DFT results

ZnIn2 (No. 225), Cd dopant on an In site (Cd_In), substitution level 1/16 by HSE (remark: doubtful) → density of states within about 0.4 eV of the Fermi level 0.313 states/eV per atom
Sr3Pt7Zn2 (C2/m), Ni substituting for Zn, 1 in 6 by BEEF-vdW → density of states within about 0.4 eV of the Fermi level 0.518 states/eV per atom